GeTe3Tl3 (R-3) by r2SCAN+rVV10 → atomic volume 35.8 Å³ per atom
As4HgMgSi2 (I-4) by strained cells' levels (r2SCAN, without spin-orbit coupling) → hole deformation potential 1.3 eV
Ru2S4Si(310) (Fd-3m) by r²SCAN → surface energy σ 0.71 J/m^2
In4Al3P7 (I-4m2), bands: hse06, direction: fastest, kelvin: 300, field: 100, length: 50 by ensemble Monte Carlo (on r2SCAN's valleys corrected by HSE06) (remark: with couplings borrowed from higher states) → MC-simulated electron mobility μ_n along the applied field 320 cm2/V·s
Dy9H11S8 (R-3m) by an independent-particle absorption spectrum (r2SCAN+rVV10, shifted to HSE06's gap) (remark: 4f levels left out) → calculated absorption onset relative to the band gap 0.12 eV, birefringence at a wavelength of 589 nm 0.149, refractive index at 589 nm 2.74
aluminum antimonate (AlSbO4) (Cmmm), temperature: 300, grain: 20 by r²SCAN → lattice thermal conductivity κ_L in the c direction at 300 K from the phonon BTE with the r2SCAN functional 58.38 W/(m K)
CaMgO8Sn3 (P63mc) by r²SCAN → calculated minimum direct energy gap 2.68 eV
ClInNZr (P-3m1) by r²SCAN → atomic volume 22.7 Å³ per atom
Zn2Ti3O8 (P-1) by PBE0, of the electrons alone, at long wavelengths → refractive index 2.165, linear birefringence 0.312
Li2P2Si(010) (Fdd2) by r²SCAN → IP 4.97 eV
antifluorite lithium telluride, temperature: 300, grain: 20, mass of: Te, mass: 32.1 by Boltzmann equation in the hybrid HSE06, with Te's mass set to 32.1 → direction-averaged κ_L (20 nm grains, 300 K, HSE06 phonon BTE, one element's mass modified) 3.76 W/(m K)
Al2As4MgSi (Cmcm) by r²SCAN → elastic shear modulus 25 GPa, modulus of elasticity in tension 67 GPa
Ca2FeH6Pd (C2/m) by r²SCAN → formation enthalpy -0.45 eV atom⁻¹
Be15Cu2Ti2 (R-3m) by r²SCAN → ρ 3.41 g/cc, decomposition energy ΔE_d (compound minus competing phases) 9 meV per atom, cohesive energy 4.11 eV atom⁻¹, electronic DOS g(E_F) 0.25 per eV per atom
beta-strontium orthosilicate (P21/c) by HSE → calculated minimum direct energy gap 6.37 eV
Ca2Mo2O12Rb3V (C2/c) by r²SCAN → r2SCAN electronic dielectric constant 2.78